Calculated properties

With rev-vdW-DF2, we obtain for CCHCHCCHC* on Co(0001) a d_min(C–Co), adsorbate C to surface Co of 1.82 angstrom, a longest C–C bond in the adsorbed species of 1.45 angstrom and a r_max(C–H), adsorbate-internal bonds of 1.10 angstrom.
Calculations on CH3C(N)N adsorbed on Al/Co-terminated CoAl(110) with rev-vdW-DF2 yield a d_min(C–Co), adsorbate C to surface Co of 1.99 angstrom, a d_min(N–Al), adsorbate N to surface Al of 1.90 angstrom, a d_min(N–Co), adsorbate N to surface Co of 1.92 angstrom, a r(C–H) within the adsorbate of 1.10 angstrom, an intra-adsorbate C–C bond length of 1.50 angstrom and a r(C–N) within the adsorbate of 1.38 angstrom.